LAK on r2SCAN geometries gives a Zn atom (bonded to 4 O at 1.92 to 2.12 Å) (the higher in coupling of 2 such) in amorphous In-Zn oxide (In:Zn = 1:5) (defect-free, quenched sample 1) (remark: such values missed their lab check; a learned potential made the glass) a nuclear quadrupole coupling constant C_Q of ⁶⁷Zn of 23.6 MHz.

LAK on r2SCAN geometries gives a Zn atom (bonded to 5 O; 2.54 Å from the defect) at interstitial H (charge +1; as a hydroxyl; nearest metals Ga at 2.5 Å, Zn at 2.5 Å, Zn at 2.7 Å, Ga at 2.7 Å and Ga at 2.8 Å) in amorphous InGaZnO4 (a-InGaZnO4) (remark: such values missed their lab check; a learned potential made the glass; includes a lasting rearrangement of the glass) a nuclear quadrupole coupling constant C_Q of ⁶⁷Zn of -12.0 MHz.

HSE06 on r2SCAN geometries gives a Zn atom (bonded to 4 O; 3.38 Å from the defect) at an O vacancy holding one H (charge +1; as H on metal; the missing O was bonded to 1 In and 3 Zn; nearest metals Zn at 1.8 Å, In at 2.1 Å, Zn at 2.4 Å, Zn at 2.4 Å and In at 3.6 Å) in amorphous In-Ga-Zn oxide (In:Ga:Zn = 5:1:6) (remark: such values missed their lab check; a learned potential made the glass) a nuclear quadrupole coupling constant C_Q of ⁶⁷Zn of 13.3 MHz.

r²SCAN predicts that a Zn atom (bonded to 3 O; to 4 O without the defect; 1.70 Å from the defect) at an O vacancy (charge 0; the missing O was bonded to 2 Ga and 1 Zn; nearest metals Ga at 1.4 Å, Ga at 1.6 Å, Zn at 1.7 Å, Zn at 3.3 Å and Zn at 3.4 Å) in non-crystalline Ga-Zn oxide of metal composition Ga:Zn = 1:5 (remark: such values missed their lab check; a learned potential made the glass) has a nuclear quadrupole coupling constant C_Q of ⁶⁷Zn of 21.1 MHz and an electric field gradient asymmetry parameter of 0.66.